Computed values

Crystal; Symmetry; System; experimental value; Functional; Remark; Result
MoNbP3Ta; Amm2; (010) face, 4.9 Å film; -; r2SCAN+SOC; -; calculated band-gap energy 0.00 eV
InRu4Sc5; P4/mmm; (101) face, 6.3 Å film; -; HISS; doubtful: it includes the strain energy of another functional's geometry; γ_surf 2.11 J/m2
FrZnI3; Cmc21; (010) surface, 7.4 Å film; -; PBEsol; -; ionization potential 5.82 eV
In2N3Ti5; R-3m; point defect Ge_In, 1 in 8; -; LDA; -; average DOS within approximately ±0.4 eV of the Fermi level 0.527 states/eV per atom
Al3As2InSb2; P3m1; point defect Ge_As (next to 4 Al), 1 in 8; -; PBEsol; -; substitution energy E_sub 0.94 eV
Ge2MoW; -; (11-20) thin film, about 10 Å thick; -; HSE06; -; average DOS within approximately ±0.2 eV of the Fermi level 0.373 states/eV per atom
tau4-Al3FeSi2; Pbcn; -; -; SevenNet-0 (machine-learned potential); -; formation energy from the elements -0.28 eV per atom
Ge2Y; Fddd; -; Ge2Y (Cc (tetragonal), I41/amd): band gap 0 eV (a metal, no gap); LDA; -; calculated band-gap energy 0.00 eV